Calculated properties

* F-43m GaP containing 7.7×10²⁰ cm⁻³ of S_P defects (3.12% of P sites), periodic charge-neutral doping, pristine r2SCAN lattice constants, SOC not included: r²SCAN (remark: not checked against measurements) energy of the L valley above the CBM (undoped) 0.184 eV, dopant-induced change in the L-valley offset from the conduction band edge 0.035 eV, position of the Γ conduction-band minimum relative to E_c before doping 0.486 eV, doping shift ΔE_Γ − ΔE_c of the CB valley at Γ relative to the band edge -0.016 eV
* GaAs:Sn (F-43m, [Sn] = 1.4×10²¹ cm⁻³, 6.25% of the As sublattice), periodic charge-neutral doping, pristine r2SCAN lattice constants, SOC not included: LAK on r2SCAN geometries (remark: not checked against measurements) energy of the L valley above the CBM (undoped) 0.276 eV, dopant-induced change in the L-valley offset from the conduction band edge -0.029 eV
* F-43m GaSb containing 5.5×10²⁰ cm⁻³ of Se_Sb defects (3.12% of Sb sites), neutral dopant repeated periodically, cell clamped at the dopant-free r2SCAN+rVV10 lattice, SO coupling ignored: r²SCAN (remark: not checked against measurements) energy of the L valley above the CBM (undoped) 0.194 eV, dopant-induced change in the L-valley offset from the conduction band edge 0.064 eV, position of the conduction band's Δ minimum (k = 0.81 ΓX) with respect to E_c before doping 0.557 eV, energy shift upon doping of the conduction valley at 0.81 of the Γ–X distance, measured from the band edge 0.114 eV
* F-43m SiGe containing 7.3×10²⁰ cm⁻³ of Mg_Ge defects (3.12% of Ge sites), ordered alloy, neutral dopants in a periodic supercell, undoped r2SCAN lattice parameters, without SOC: r²SCAN (remark: not checked against measurements; its carriers are neither clearly free nor bound) energy of the L valley above the CBM (undoped) 0.421 eV, dopant-induced change in the L-valley offset from the conduction band edge 0.017 eV